SnSi3C [Cm, #8], point defect V_Si^{0} (site 4 of 6), 30-atom simulation cell by r2SCAN -> mean outward NN displacement Δr around the defect -0.589 angstrom, greatest distance moved by any host atom 2.021 angstrom